Simulation summary

r²SCAN+rVV10 gives a neutral S atom on P's site in bare InP(001)(2×4) mixed-dimer surface (A = 2.77 nm² per surface cell) (remark: this method missed its lab check) a segregation energy from the seventh atomic layer to the top atomic layer (negative if favourable) of -0.68 eV and a segregation energy from the seventh atomic layer to the third atomic layer (negative if favourable) of -0.58 eV.
ωB97M-V//r²SCAN+rVV10 predicts that the etch step (*Si)GeF3 + HF(g) → *SiH + GeF4(g) (HF breaking the last Ge-Si back bond; once the site has reacted with 2 F2; Ge in place of the reacting Si atom) on Si(100)-(2×1):F with one F on each dimer atom (surface area of 1.18 nm² per cell) (remark: r2SCAN+rVV10 missed its lab check on barriers) has an intrinsic barrier from the adsorbed state of 2.38 eV, a transition-state energy vs. reactants at infinite separation of 2.00 eV, a reverse activation energy from the adsorbed products of 2.37 eV and an overall energy barrier, desorption included (largest energy rise from any state to any later state) of 2.38 eV.